Calculations on a capacitor at V = 0 (film: wurtzite Al$_{0.67}$Sc$_{0.33}$N (0001), both electrodes: NbN (111) with N termination) (8 cation planes thick, ordered alloy with zigzag chains of the rarer cation, rock-salt NbN strained to fit the film, abrupt single-domain model, at the interface that the polarization points toward) with r2SCAN+rVV10 (remark: not checked against measurements; the electrode is strained by up to 5.0%; an electrode reconstructed) yield an areal density of contacts from the film's Al to the electrode's N of 7.2 per nm², a shortest length of contacts from the film's Al to the electrode's N of 1.91 Å, a mean length of contacts from the film's Al to the electrode's N of 1.92 Å, an areal density of contacts from the film's Sc to the electrode's N of 3.6 per nm², a shortest length of contacts from the film's Sc to the electrode's N of 2.12 Å and a mean length of contacts from the film's Sc to the electrode's N of 2.12 Å.
With r2SCAN+rVV10, we obtain for a capacitor at V = 0 (film: wurtzite Al$_{0.75}$Sc$_{0.25}$N (0001), both electrodes: TaN (111) with Ta termination) (8 cation planes thick, ordered alloy with zigzag chains of the rarer cation, rock-salt TaN strained to fit the film, abrupt single-domain model, at the interface that the polarization points toward) (remark: not checked against measurements; an electrode reconstructed) an areal density of contacts from the film's Al to the electrode's N of 2.8 per nm², a shortest length of contacts from the film's Al to the electrode's N of 1.84 Å, a mean length of contacts from the film's Al to the electrode's N of 1.84 Å, an areal density of contacts from the film's Al to the electrode's Ta of 25.1 per nm², a shortest length of contacts from the film's Al to the electrode's Ta of 3.09 Å and a mean length of contacts from the film's Al to the electrode's Ta of 3.23 Å.